Simulation summary

orthorhombic KO (dipotassium peroxide) (space group Cmce), +1.5% strain along the [100] axis, no transverse cell relaxation
functional: DFT (LDA)
electron effective mass m*: 0.95 m_e

MoAs2 (space group Cmc21), at 3 GPa
functional: AM05
electronic density of states near the Fermi level (within about 0.2 eV): 0.198 states/eV per atom

trigonal Li2TeF6 (space group P312)
functional: DFT-HSE06
relative energy vs. the P-31m ordering with 67% heteroatomic pairs: 57.90 meV per atom

tetragonal ordered Cs0.5K0.5CaSb (space group P4mm)
functional: MVS
remark: doubtful
directionally averaged hole effective mass (harmonic mean): 3.011 m_e